## α-quartz SiO2, S–Zr complex (S_O–Zr_Si), charge +3, spin 1/2, about C1 symmetry, nucleus: O with 1 S at 1.58 Å and 1 Si at 1.74 Å, 1.58 Å from the atom with the most spin
hybrid DFT (HSE06) results
local p-channel spin population (PAW-sphere projection): 0.141 electrons

## monoclinic HfO2 (P21/c), C on O's site next to Zr on Hf's site, charge +1, spin 1/2, on the O site with 3 Hf at a mean 2.08 Å, about C1 symmetry, nucleus: O with 1 C at 1.45 Å, 2 Hf at 2.21 Å and 1 Zr at 2.22 Å, 1.45 Å from the atom with the most spin
hybrid DFT (HSE06) results
local p-channel spin population (PAW-sphere projection): 0.045 electrons

## HfZrO4 (Pc, monoclinic), Mg–Y complex (Mg_Hf–Y_Hf), polar orthorhombic phase, Hf and Zr in alternate (001) planes, charge 0, spin 1/2, about C1 symmetry, nucleus: O with 2 Zr at 2.09 to 2.10 Å, 1 O at 2.17 Å and 1 Hf at 2.63 Å, with the most spin
hybrid DFT (HSE06) results
remark: a lower, rearranged state exists
local p-channel spin population (PAW-sphere projection): 0.517 electrons

## cubic BN, Ti on the B site (Ti_B), charge -1, spin 1, about Td symmetry, nucleus: N with 4 B at 1.53 to 1.57 Å, 4.0 Å from the atom with the most spin, mean of 12 alike
hybrid DFT (HSE06) results
local p-channel spin population (PAW-sphere projection): 0.001 electrons

## m-ZrO2, Ge–Ge complex (Ge_Zr–Ge_Zr), charge +1, spin 1/2, about Ci symmetry, nucleus: O with 1 Ge at 1.85 Å and 2 Zr at 2.26 to 2.73 Å, with the most spin, mean of 2 alike
hybrid DFT (HSE06) results
local p-channel spin population (PAW-sphere projection): 0.416 electrons

## zincite (ZnO), Ag–Mg complex (Ag_Zn–Mg_Zn), charge +1, spin 1, about C1 symmetry, nucleus: O with 3 Zn at 2.02 to 2.03 Å and 1 Ag at 2.13 Å, 2.13 Å from the atom with the most spin, mean of 2 alike
hybrid DFT (HSE06) results
local p-channel spin population (PAW-sphere projection): 0.354 electrons

## sapphire (Al2O3), F–Zr complex (F_O–Zr_Al), charge -1, spin 1/2, about C1 symmetry, nucleus: O with 4 Al at 1.86 to 1.99 Å, 3.27 Å from the atom with the most spin
hybrid DFT (HSE06) results
local p-channel spin population (PAW-sphere projection): 0.009 electrons

## MgO (Fm-3m, cubic), Na–vacancy complex (Na_Mg–v_O), charge 0, spin 1/2, about C4v symmetry, nucleus: O with 5 Mg at 2.02 to 2.11 Å and 1 Na at 2.21 Å, 4.8 Å from the atom with the most spin, mean of 4 alike
hybrid DFT (HSE06) results
local p-channel spin population (PAW-sphere projection): 0.008 electrons

## wurtzite AlN, Zn on the Al site (Zn_Al), charge 0, spin 1/2, about C3v symmetry, nucleus: N with 4 Al at 1.89 to 1.90 Å, 2.92 Å from the atom with the most spin, mean of 3 alike
hybrid DFT (HSE06) results
local p-channel spin population (PAW-sphere projection): 0.032 electrons

## c-In2O3, Si–Zn complex (Si_In–Zn_In), charge +1, spin 1/2, on the In site with 6 O at a mean 2.19 Å and the In site with 6 O at a mean 2.19 Å, about C1 symmetry, nucleus: O with 3 In at 2.12 to 2.20 Å and 1 O at 2.23 Å, with the most spin
hybrid DFT (HSE06) results
remark: a lower, rearranged state exists
local p-channel spin population (PAW-sphere projection): 0.484 electrons

## hexagonal La2O3 (P-3m1), Sb on La's site, charge -1, spin 1/2, about Cs symmetry, nucleus: O with 1 Sb at 2.04 Å and 3 La at 2.44 to 2.46 Å, 2.04 Å from the atom with the most spin
hybrid DFT (HSE06) results
remark: this charge is never the stable one
local p-channel spin population (PAW-sphere projection): 0.029 electrons

## sinoite (Si2N2O), Co on the Si site (Co_Si), charge 0, spin 5/2, about C1 symmetry, nucleus: N with 2 Si at 1.70 to 1.71 Å and 1 Co at 1.83 Å, 1.83 Å from the atom with the most spin
hybrid DFT (HSE06) results
local p-channel spin population (PAW-sphere projection): 0.244 electrons

## wurtzite GaN (P63mc, hexagonal), Li–P complex (Li_Ga–P_N), charge -1, spin 1/2, about C3v symmetry, nucleus: Li with 3 N at 1.95 to 1.96 Å, 1 P at 2.37 Å and 3 Ga at 2.69 Å, part of the defect, 2.37 Å from the atom with the most spin
hybrid DFT (HSE06) results
local p-channel spin population (PAW-sphere projection): 0.002 electrons

## tetragonal SrTiO3 (I4/mcm), Ir on Ti's site, charge +2, spin 3/2, about C1 symmetry, nucleus: O with 1 Ir at 1.91 Å, 1 Ti at 2.08 Å and 2 Sr at 2.68 to 2.77 Å, 1.91 Å from the atom with the most spin, mean of 2 alike
hybrid DFT (HSE06) results
remark: some of the distortion may be the host's own
local p-channel spin population (PAW-sphere projection): 0.146 electrons

## hafnon (HfSiO4), F–Ti complex (F_O–Ti_Hf), charge -1, spin 1, about Cs symmetry, nucleus: O with 1 Si at 1.60 Å, 1 Hf at 2.17 Å and 1 Ti at 2.19 Å, 2.19 Å from the atom with the most spin, mean of 2 alike
hybrid DFT (HSE06) results
local p-channel spin population (PAW-sphere projection): -0.001 electrons

## cubic Y2O3 (Ia-3, cubic), Sn on the Y site (Sn_Y), charge 0, spin 1/2, on the Y site with 6 O at a mean 2.28 Å, about S6 symmetry, nucleus: O with 3 Y at 2.26 to 2.33 Å and 1 Sn at 2.27 Å, 2.27 Å from the atom with the most spin, mean of 6 alike
hybrid DFT (HSE06) results
remark: this charge is never the stable one
local p-channel spin population (PAW-sphere projection): 0.056 electrons